Calculated properties

crystal	system	functional	remark	E_pass with O2 and N2 molecules, E_F at midgap of GaN, negative means exothermic [eV]
an N dangling bond (backed by three Ga) with O in place of the N near the interface of Al2O3 on GaN(0001)	1.3 Å into the GaN from interface 2, the N face, (000-1), of GaN against Al2O3	HISS	one site in one model; not checked against measurements	-4.36